{"formula": "(110) Mg6Pb2Si surface", "sg": "No. 71", "xc": "r2SCAN", "surface energy σ [J/m²]": 0.50}
{"formula": "Al7CuN16Ti8", "sg": "No. 2", "xc": "r2SCAN", "maximum local moment m_max [μB]": 0.20, "saturation magnetization [T]": 0.00, "abs(P(E_F)) [%]": 0.00, "energy advantage of parallel spin alignment over the best alternative arrangement [meV per magnetic atom]": -5}